According to PBEsol+D3(BJ)-ATM, O8Si3Ti (P-4m2, #115) (uniaxially strained by +1% along [001]) has a computed energy band gap of 4.2 eV.
According to DFT-PBE, CHfNNb (P4/mmm, #123) (cell parameters taken from TiNbCN) has a density of states N(E) averaged over approximately E_F ± 0.2 eV of 0.318 states/eV per atom and a ⟨v_F⟩ of 8.680 10⁵ m/s.